Calculated properties

Compound & Functional & Schottky barrier to the conduction band [eV] \\
\hline
Cr(110) deposited on BaO-terminated cubic perovskite-structured BaZrO$_{3}$(001) & r2SCAN+rVV10 with HSE06 band edges & 1.10 \\